formula	space group	system	functional	remark	result	lab value
HgAl7Cr7TaSb8O48	C2	-	r2SCAN+U	-	heat of formation -2.2 eV/atom	-
BaGdO2F	Imma	-	HSE06	with a line 87% as strong at 272 cm⁻¹	position of the strongest Raman peak above 50 cm⁻¹ (HSE06) 170 cm^-1	-
patronite VS4	C2/c	-	HSE06	-	calculated smallest direct band-gap energy E_g,dir 2.63 eV	band gap 1.0 eV (approximate)
SnSbTeSeI (0001) surface	P321	-	r2SCAN+rVV10	-	surface energy σ 0.1 J/m²	-
Ta4RePt2	P21/m	(001) surface	r2SCAN	-	surface energy σ 2.3 J/m²	-
PbTiSnO6 (130) surface	Pca2_1	-	band alignment in G0W0 (on r2SCAN's bands)	-	G₀W₀ ionisation potential (IP) 8.46 eV; E_vac − E_CBM (G0W0, most stable face) 5.94 eV	-
Zn2(NH2)F3	P21/m	-	HSE06	-	calculated smallest direct band-gap energy E_g,dir 4.89 eV	-
Cu16ZnGa6ZrB8S32	P-4	-	r2SCANh	-	calculated VBM–CBM gap 1.6 eV	-